Calculated properties

1. bare tetragonal SrTiO3(001), TiO2-ended, ordered monolayer of the alcohol C8H18O (R-OH → RO* + H*, R = octyl, H* on a surface anion), 4.95 molecules per square nanometre, with 3 in the computational cell: r2SCAN+rVV10 on rev-vdW-DF2 geometries (remark: not checked against measurements) per-molecule reaction energy ΔE<sub>r</sub> (from the uncoated surface and gaseous reactant, ΔE<sub>r</sub> < 0 favorable) -2.03 eV
2. bare rutile SnO2(110), ordered monolayer of the sulfonic acid C4H10O3S (R-SO3H → RSO3* + H*, R = butyl, H* on a surface anion), 3.11 molecules per nm², 2 per cell: BEEF-vdW on rev-vdW-DF2 geometries (remark: not checked against measurements; sensitive to the slab's thickness) per-molecule reaction energy ΔE<sub>r</sub> (from the uncoated surface and gaseous reactant, ΔE<sub>r</sub> < 0 favorable) -2.48 eV
3. bare θ-TaN(0001), ending in Ta, ordered monolayer of the thiol C6H6S (R-SH → RS* + ½ H2, R = phenyl), 4.48 molecules per nm², 2 per cell: r2SCAN+rVV10 on rev-vdW-DF2 geometries (remark: not checked against measurements; the uncoated surface has a lower, rebuilt form; a ring has leant over, and binds through its carbons) per-molecule reaction energy ΔE<sub>r</sub> (from the uncoated surface and gaseous reactant, ΔE<sub>r</sub> < 0 favorable) -3.66 eV
4. unfunctionalized GaN(10-10), ordered monolayer of the sulfonic acid C12H26O3S (R-SO3H → RSO3* + H*, R = dodecyl, H* on a surface anion), 2.43 molecules per square nanometre, with 2 in the computational cell: BEEF-vdW on rev-vdW-DF2 geometries (remark: not checked against measurements) per-molecule reaction energy ΔE<sub>r</sub> (from the uncoated surface and gaseous reactant, ΔE<sub>r</sub> < 0 favorable) -4.27 eV
5. bare (001)-oriented monoclinic ZrO<sub>2</sub> surface, ordered monolayer of the phosphonic acid C10H6F17O3P (R-PO(OH)2 → RPO3H* + H*, R = 1H,1H,2H,2H-perfluorodecyl, H* on a surface anion), 2.48 molecules per square nanometre, with 2 in the computational cell: r2SCAN+rVV10 on rev-vdW-DF2 geometries (remark: not checked against measurements; the surface may rebuild to a lower form; protons moved, so the layer isn't quite the equation's product; includes a rearrangement of the surface) per-molecule reaction energy ΔE<sub>r</sub> (from the uncoated surface and gaseous reactant, ΔE<sub>r</sub> < 0 favorable) -4.89 eV
6. unfunctionalized RuAl(110), ordered monolayer of the alkyne C20H38 (R-C≡CH → RCC* + ½ H2, R = octadecyl), 3.19 molecules per square nanometre, with 2 in the computational cell: optB88-vdW on rev-vdW-DF2 geometries (remark: not checked against measurements; r2SCAN+rVV10's magnetism here may be an artefact) per-molecule reaction energy ΔE<sub>r</sub> (from the uncoated surface and gaseous reactant, ΔE<sub>r</sub> < 0 favorable) -4.04 eV
7. bare TiN(100), ordered monolayer of the carboxylic acid C12H24O3 (R-COOH → RCOO* + ½ H2, R = 11-hydroxyundecyl), 4.48 molecules per nm², 2 per cell: r2SCAN+rVV10 on rev-vdW-DF2 geometries (remark: not checked against measurements) per-molecule reaction energy ΔE<sub>r</sub> (from the uncoated surface and gaseous reactant, ΔE<sub>r</sub> < 0 favorable) -3.50 eV, φ (uncoated substrate) 2.78 eV
8. bare Al(111), ordered monolayer of the carboxylic acid C12H22O2 (R-COOH → RCOO* + ½ H2, R = undec-10-enyl), 4.15 molecules per nm², 2 per cell: BEEF-vdW on rev-vdW-DF2 geometries (remark: not checked against measurements; a thicker slab binds a little more weakly) per-molecule reaction energy ΔE<sub>r</sub> (from the uncoated surface and gaseous reactant, ΔE<sub>r</sub> < 0 favorable) -2.33 eV
9. bare Re(0001), ordered monolayer of the amine C18H39N (R-NH2 → RNH2*, R = octadecyl), 4.36 molecules per nm², 2 per cell: optB88-vdW on rev-vdW-DF2 geometries (remark: not checked against measurements) per-molecule reaction energy ΔE<sub>r</sub> (from the uncoated surface and gaseous reactant, ΔE<sub>r</sub> < 0 favorable) -2.98 eV
10. bare Cu(111), ordered monolayer of the alcohol C10H5F17O (R-OH → RO* + ½ H2, R = 1H,1H,2H,2H-perfluorodecyl), 3.04 molecules per nm², 1 per cell: optB88-vdW on rev-vdW-DF2 geometries (remark: not checked against measurements) per-molecule reaction energy ΔE<sub>r</sub> (from the uncoated surface and gaseous reactant, ΔE<sub>r</sub> < 0 favorable) -1.44 eV
11. bare CoSi2(111), ending in a Si-Co-Si trilayer, ordered monolayer of the amine C8H19N (R-NH2 → RNH2*, R = octyl), 4.1 molecules per nm², 2 per cell: rev-vdW-DF2 (remark: not checked against measurements; not every molecule is bonded to the surface) per-molecule reaction energy ΔE<sub>r</sub> (from the uncoated surface and gaseous reactant, ΔE<sub>r</sub> < 0 favorable) -1.34 eV, energy change per unit area on reaction of the gas with the uncoated surface (negative if energy is released) -5.5 eV/nm²
12. bare (111)-oriented platinum surface, ordered monolayer of the phosphonic acid C4H11O3P (R-PO(OH)2 → RPO3* + H2, R = butyl), 5 molecules per square nanometre, with 1 in the computational cell: BEEF-vdW on rev-vdW-DF2 geometries (remark: not checked against measurements) per-molecule reaction energy ΔE<sub>r</sub> (from the uncoated surface and gaseous reactant, ΔE<sub>r</sub> < 0 favorable) 0.62 eV, φ (uncoated substrate) 5.92 eV
13. bare monoclinic HfO2(001), ordered monolayer of the thiol C6HF5S (R-SH → RS* + H*, R = pentafluorophenyl, H* on a surface anion), 1.9 molecules per nm², 1 per cell: BEEF-vdW on rev-vdW-DF2 geometries (remark: not checked against measurements; the surface may rebuild to a lower form; the reference surface relaxed to a lower form) per-molecule reaction energy ΔE<sub>r</sub> (from the uncoated surface and gaseous reactant, ΔE<sub>r</sub> < 0 favorable) -1.66 eV
14. bare (0001)-oriented ruthenium surface, ordered monolayer of the amine C18H39N (R-NH2 → RNH2*, R = octadecyl), 5.29 molecules per square nanometre, with 1 in the computational cell: rev-vdW-DF2 (remark: not checked against measurements) per-molecule reaction energy ΔE<sub>r</sub> (from the uncoated surface and gaseous reactant, ΔE<sub>r</sub> < 0 favorable) -2.39 eV, energy change per unit area on reaction of the gas with the uncoated surface (negative if energy is released) -12.6 eV/nm², φ (uncoated substrate) 5.35 eV
15. bare rutile GeO2(110), ordered monolayer of the alcohol C18H38O (R-OH → RO* + H*, R = octadecyl, H* on a surface anion), 2.8 molecules per nm², 1 per cell: r2SCAN+rVV10 on rev-vdW-DF2 geometries (remark: not checked against measurements; sensitive to the slab's thickness) per-molecule reaction energy ΔE<sub>r</sub> (from the uncoated surface and gaseous reactant, ΔE<sub>r</sub> < 0 favorable) -3.15 eV
16. bare Nb(110), ordered monolayer of the amine C8H19N (R-NH2 → RNH2*, R = octyl), 4.34 molecules per nm², 1 per cell: r2SCAN+rVV10 on rev-vdW-DF2 geometries (remark: not checked against measurements) per-molecule reaction energy ΔE<sub>r</sub> (from the uncoated surface and gaseous reactant, ΔE<sub>r</sub> < 0 favorable) -1.56 eV, φ (uncoated substrate) 4.68 eV